First-principles data

We ran r2SCAN meta-GGA on La2Cu7In3 in P2/m and found that its per-atom electron population of the occupied In(5s) states is 1.2, its occupied In 5s band centre relative to EF is -5.94 eV, its per-atom electron population of the occupied In(5p) states is 2.5 and its occupied In 5p band centre relative to EF is -2.79 eV.
We ran HSE06 hybrid DFT on Na10EuSn12 in I-43m, no. 217 and found that its theoretical Eg^dir is 1.05 eV and its theoretical band gap with SOC is 0.80 eV.
We ran r2SCAN meta-GGA on Mg2HfSn in P4/mmm, no. 123 and found that its E_form is -0.17 eV atom⁻¹.
When CaHfV2O8 in I-4m2, no. 119 is calculated with r2SCAN meta-GGA, the pressure derivative of the band gap is 5.2 meV/GPa, the theoretical slope of Eg versus the natural logarithm of volume is -0.78 eV, the theoretical direct band gap deformation potential ∂Eg,dir/∂ln V is -0.77 eV and the bulk modulus of elasticity is 150 GPa.